Simulation summary

compound  symmetry  functional  remark  result
Rb2NaFeF6  Fm-3m  r2SCAN+U  -  G-modulus 28 GPa; modulus of elasticity in tension 71 GPa
trigonal KLiCuPO4  P32  r²SCAN  -  calculated density 3.25 g/cm^3; energy above the lowest-energy combination of other phases 102 meV/atom; cohesive energy 4.68 eV atom⁻¹
Tl2Sc3Ta8C4S14  P-3  r²SCAN  -  E_form -1.2 eV atom⁻¹
orthorhombic La2AgPd5S8  Pmmm  GGA-PBEsol  -  net magnetic moment μ 0.0 μ_B/atom
monoclinic Pt6Al3Ge2Si  P21  r²SCAN  -  calculated density 12.49 g/cm^3; energy above the lowest-energy combination of other phases 30 meV/atom; cohesive energy 5.58 eV atom⁻¹; DOS at the Fermi level 0.23 per eV per atom
trigonal Zr4Al2C5  P-3m1  r²SCAN  -  mean atomic volume 13 Å³ per atom
monoclinic Rb3LaO3  C2/m  r2SCAN+rVV10  -  net magnetic moment μ 0.0 μ_B/atom
(001)-oriented triclinic Er10ZrCoNi7Bi11 surface  P1  r²SCAN  on the second side of (001), C next to Er and Ni, H to Ni  dissociation barrier of adsorbed CH4 (r2SCAN) 0.42 eV; ΔE‡_diss from CH4(g) (r²SCAN) 0.20 eV; r2SCAN dissociative adsorption energy of CH4 (adjacent fragments) -0.30 eV; transition-state energy ETS for dissociative adsorption of CH4 (r²SCAN) 0.20 eV